Q: What does r²SCAN give for the (001) face of orthorhombic NaBF4 (13.7 Å thick film)?
A: The mean distance to the nearest neighbour is 1.548 Å, the distance between the film's outermost nuclei is 12.39 Å and the shortest distance between two atoms is 1.389 Å.

Q: What does PBE0 give for manganese replacing aluminum (Mn_Al) (site 2 of 3) in ordered Ga0.5Al0.5N (P3m1) (1-in-12 replacement)?
A: The calculated gap between filled and empty levels is 1.979 eV, the net spin moment of the cell is 4 μB and the largest spin moment on one atom is 3.680 μB.